| crystal | space group | case | theory | remark | result |
|---|---|---|---|---|---|
| dissociation of adsorbed Si2H6 into adsorbed SiH3SiH2 and H on Cl-precovered Rh(211) (5.6 Cl atoms per nm²) | - | slab area 1.07 × 10⁻¹⁴ cm² per cell | harmonic transition-state theory on r²SCAN+rVV10//rev-vdW-DF2 | the same calculation in rev-vdW-DF2 missed its lab check on clean surfaces' barriers; an adsorbed state may be short-lived; only a state on top of the layer, and a chemisorbed one may have been missed; it may split as it lands; the saddle has no imaginary mode on a rigid slab; the saddle is mainly another motion than the bond's breaking; the slab's lower magnetic state isn't used | log10 of the forward rate constant in s⁻¹ (200 °C) 11.1; log10 of the forward rate constant in s⁻¹ (300 °C) 11.2; log10 of the forward rate constant in s⁻¹ (400 °C) 11.3 |
| amorphous oxide of In and Ga in the atomic ratio 1:5 | - | O atom (bonded to 3 Ga; 2.86 Å from the defect) at an O vacancy (charge +2; the missing O was bonded to 3 Ga; nearest metals Ga at 1.8 Å, Ga at 1.9 Å, Ga at 3.3 Å, Ga at 3.5 Å and Ga at 3.6 Å) | LAK on r²SCAN geometries | such values missed their lab check; a learned potential made the glass; includes a lasting rearrangement of the glass | quadrupole coupling C_Q of ¹⁷O 5.58 MHz |
| low-cristobalite SiO2(101) (single-silanol coverage: 4.9 nm⁻²) | - | band of the bend of OH bonded to Ge (one mode per cell) at the reacting site before the step Ge-O-H* + Hf(NMe2)4 → Ge-O-Hf(NMe2)3* + HNMe2 (earlier: GeCl4 binds at O-H and loses Cl as HCl, then H2O replaces the grafted group's Cl with OH, releasing HCl (three times)), computational cell 1.6 nm² in area | r²SCAN+rVV10 | such values missed their lab check in r2SCAN+rVV10 | harmonic wavenumber 1275 cm-1 |
| reaction Ru(cymene)(chd)(g) + 23/2 O3(g) → Ru(s) + 16 CO2(g) + 17/2 H2(g) + 5/2 H2O(g) | - | chd: 1,3-cyclohexadiene, cymene: p-cymene | ωB97M-V with measured sublimation enthalpies | this method missed its lab check | reaction enthalpy at 298 K -93.15 eV |
| 2-atom niobium cluster on the bare (110) surface of rutile TiO2 | - | lowest-energy structure found, unreacted with the surface | DFT-PBEsol | the same calculation in r2SCAN+rVV10 missed its lab check; rests on an intact structure that is metastable against reacting with the surface; the program warned about an electronic state; its magnetic state differs between methods; depends on the slab's thickness | binding energy per atom against free atoms (positive if bound) 5.96 eV |
| gaseous (CF3CO)2O | - | name: trifluoroacetic anhydride | G0W0@ωB97X-D3(BJ)//ωB97X-D3(BJ) | not checked against measurements | binding energy of occupied level 21 (counted from the highest, with levels of like energy grouped) 26.5 eV; binding energy of occupied level 22 (counted from the highest, with levels of like energy grouped) 33.6 eV; binding energy of occupied level 23 (counted from the highest, with levels of like energy grouped) 34.7 eV; binding energy of occupied level 24 (counted from the highest, with levels of like energy grouped) 36.5 eV; binding energy of occupied level 25 (counted from the highest, with levels of like energy grouped) 39.2 eV |
| amorphous oxide of Ga and Zn in the atomic ratio 1:5 | - | O atom (bonded to 4 Zn; 3.58 Å from the defect) at interstitial H (charge -1; as H on metal; nearest metals Zn at 1.6 Å, Zn at 1.7 Å, Zn at 2.5 Å, Zn at 3.0 Å and Ga at 3.0 Å) | HSE06 on r²SCAN geometries | such values missed their lab check; a learned potential made the glass; usually not the lowest form at this charge; includes a lasting rearrangement of the glass | quadrupole coupling C_Q of ¹⁷O 3.02 MHz |
| titanium disilicide (TiSi2) | Fddd | random distribution of Sn on the Si sublattice, concentration 9% on the silicon sublattice, 6.2 per 100 sites overall | r²SCAN on PBEsol geometries | - | density of states at the Fermi level 0.36 states/(eV atom) |
| SiO2 on GaN(1-100) | - | Ga atom (bonded to 3 N at 1.87 to 1.89 Å; 0.0 Å from the defect's centre; 1.0 Å into the GaN from the interface) at a Ga dangling bond (backed by three N) (charge +1; 1.0 Å into the GaN from the interface) in a stack | r²SCAN ΔSCF on HSE06 geometries | atoms' shifts narrowly missed their lab check; one small model of the interface | core-level Ga 2p binding-energy shift (relative to the same atom without the defect) 1.91 eV |
| amorphous oxide of Ga and Zn in the atomic ratio 2:1 | - | O atom (bonded to 2 Ga and 1 Zn; 2.60 Å from the defect) at an O vacancy holding two H (charge 0; as two H on metals; the missing O was bonded to 2 Ga and 2 Zn; nearest metals Zn at 1.7 Å, Ga at 2.0 Å, Ga at 2.2 Å, Zn at 2.4 Å and Zn at 3.5 Å) | HSE06 on r²SCAN geometries | such values missed their lab check; a learned potential made the glass | quadrupole coupling C_Q of ¹⁷O 5.21 MHz |
| single-layer α-In2Se3-structured Ga2SSe2 with atomic planes Se/Ga/S/Ga/Se from the bottom up | - | in a form that is polar, but stacked as AbBaC, on the polar form's lattice | DFT-PBEsol | not checked against measurements | energy relative to the polar form 14.73 meV per 5-atom cell |
| clean (110) facet of NiAl | - | ordered monolayer of the thiol C11H24OS (R-SH → RS* + ½ H2, R = 11-hydroxyundecyl) | optB88-vdW on rev-vdW-DF2 geometries | not checked against measurements; a small difference, which magnifies errors | reaction energy per added molecule (on going from 3.46 to 4.33 per nm², negative if favourable) -2.9 eV |